First-principles data

## intermetallic Cu6AuSn (space group #187)
HISS results
calculated bandgap: 0.0 eV

## PtSSe (space group #186)
revPBE0 results
calculated bandgap: 1.5 eV

## CuSiP2 (space group #122)
LDA results
calculated bandgap: 0.0 eV

## Ga2Al2As3Sb (space group #156)
AM05 results
calculated bandgap: 0.0 eV